compound & symmetry & functional & max. k_t² [%] & maximum longitudinal piezoelectric strain coefficient [pC/N] & highest longitudinal piezoelectric stress constant [C/m2] & largest g_33 over all crystal orientations [mV m/N] & piezoelectric d coefficient for hydrostatic loading [pC/N] & max. piezoelectric shear coefficient d_shear [pC/N] \\
\hline
Na2S & #160 & r²SCAN+rVV10 & 19.5 & 24.8 & 0.85 & 235.8 & 22.5 & 18.5 \\